Computed values

Q: What does GGA-PBE give for AlIn5P2As4 (Pm)?
A: The computed band gap is 0.0 eV.

Task: estimate the GGA-PBE result for a sheet of zirconium pentatelluride (ZrTe5) (+0.75% biaxial strain in its plane) (remark: doubtful).
Answer: work function 4.4 eV

Q: What does LDA give for Cu2WS2Se2 (P2) (+4.5% uniaxial strain along [010], other dimensions held)?
A: The computed band gap is 0.9 eV.

Task: estimate the PET-OMat-S (machine-learned potential) result for a sheet of Cd2AsBr (+1.6% uniaxial strain in its plane, at right angles to a shortest lattice vector).
Answer: energy relative to the unstrained cell 0.951 meV/atom and uniaxial stress, positive in tension 0.437 N/m

Task: estimate the PET-MAD-S 1.6 (machine-learned potential) result for GeSi9C2 (P3m1) (+0.75% biaxial strain in the (0001) plane).
Answer: energy relative to the unstrained cell 1.151 meV/atom and mean in-plane stress, positive in tension 1.443 GPa

Q: What does GGA-PBEsol give for CoCu (Cmmm)?
A: The formation energy is 0.2 eV/atom.

Q: What does BLYP give for a sheet of Bi2SeTe2?
A: The electron affinity is 4.5 eV.

When BaTiO3 (Pm-3m) is measured, the refractive index is 2.4 (cubic perovskite, single crystal). When BaTiO3 (P4mm) is measured, the electronic permittivity is 5.8 (from n squared). When BaTiO3 (tetragonal, P4mm) is measured, the size of the birefringence is 0.055 (single crystal, 298 K, negative, n_c - n_a = -0.055).
Q: What does GGA-PBEsol give for cubic perovskite barium metatitanate?
A: The lowest optical phonon at the zone centre (negative if imaginary) is -198.0 cm⁻¹, the mean electronic relative permittivity is 6.796, the long-wavelength refractive index (mean over directions) is 2.607 and the birefringence (extraordinary less ordinary index) is 0.000.